1. monoclinic GaAl₃O₆ [Cm]: LAK (remark: doubtful: it includes the strain energy of another functional's geometry) alloy formation enthalpy from the C2/m parent compounds Ga₂O₃ and Al₂O₃ 10.81 meV/atom
2. beta-GaAlO₃ [C2/m]: DFT (LDA) alloy formation enthalpy from the C2/m parent compounds Ga₂O₃ and Al₂O₃ 1.678 meV/atom